Simulation summary

Q: What does HSE06 with spin–orbit coupling give for the junction between Al0.25Ga0.75As0.5P0.5 and In0.125Al0.1875Ga0.6875As, pseudomorphic on GaAs(001)?
A: The ΔE_c (second layer relative to the first layer) is -0.176 eV, the ΔE_v (first layer relative to the second layer) is -0.248 eV, the calculated band gap of the first layer is 1.81 eV and the calculated band gap of the second layer is 1.38 eV.

Task: estimate the r²SCAN+rVV10 with HSE06 band edges result for the orthorhombic Ge2ON2(100)/SiO2(101) [P41212] interface, lattice match 2.
Answer: ΔE_v (film relative to the substrate) 0.718 eV and ΔE_c (film relative to the substrate) -2.38 eV